DFT results

Within DFT (r2SCAN), near-interfacial H_i defect in an a-ZrO2/a-Al2O3 stack (d = 1.7 Å from interface 1 into a-Al2O3, bonding: 1 O (q = +1), 1 Al (q = -1)) (remark: one site in one model; the H stays a proton, with its electrons on the stack's own atoms; the same calculation in HSE06 missed its lab check) is found to have an effective correlation energy U_eff at charge state 0 of -1.52 eV.

An In atom (bonded to 6 O; 3.76 Å from the defect) at an O vacancy holding one H (charge -1; as H on metal; the missing O was bonded to 1 In, 1 Ga and 2 Zn; nearest metals Ga at 2.0 Å, In at 2.1 Å, Zn at 2.3 Å, Zn at 2.4 Å and In at 3.6 Å) in a-InGaZnO4 was studied in LAK on r2SCAN geometries (remark: such values missed their lab check, which had only other elements; a learned potential made the glass; it may ionize in a larger cell; metals trap two of the electrons, and in HSE06 such forms are almost never as stable as charge +1; the sign means little, as η is near 1), where its ¹¹⁵In quadrupole coupling C_Q (eQV_zz/h) equals 94 MHz.

An As dopant on a P site in zinc-blende InP [F-43m, No. 216] (uncharged) was studied in DFT (r2SCAN), where its As off-site displacement Δr equals 0.00 Å.

Within PBE0-D3(BJ)//ωB97X-D3(BJ), the gas-phase ion-pair formation e⁻ + TaMeCl → TaCl⁺ + CH3⁻ + e⁻ (remark: not checked against measurements; a ground state's spin is unsure) is found to have a thermodynamic threshold energy at 0 K of 10.54 eV.